Formula, Space group, Case, Functional, Surface energy [J/m^2]
tetragonal KHBr2, "I4/mcm, tetragonal", "(100) face, 3.6-Å-thick slab", DFT (r2SCAN), 0.16